First-principles data

Crystal	Symmetry	Case	Functional	Remark	Result
free-standing (001) slab of monoclinic (P21/c) HfO2 with 6 cation layers	-	26 Å² surface cell, 1 NH3 added to each of the top and bottom faces	PBEsol on r2SCAN+rVV10 geometries	not checked against measurements	surface energy γ (mean of both faces, relative to the crystal and free NH3 at 0 K) 0.76 J/m2; energy with respect to the bulk monoclinic (P21/c) phase and isolated NH3 at 0 K 208.8 meV per cation; [E(slab + n NH3) − E(bare slab) − n E(NH3)]/n -1.543 eV
NbAl3	I4/mmm	(103) surface, outer planes as cut: Al/Al/Al/Nb at depths of 0.0/0.6/1.2/1.7 Å, axes: 3.8 × 3.8 × 8.6 Å	rev-vdW-DF2	not checked against measurements	surface energy γ (at mid-range chemical potentials) 1.83 J/m2; surface energy γ (Al-poor limit) 2.05 J/m2; surface energy γ (Al-rich limit) 1.62 J/m2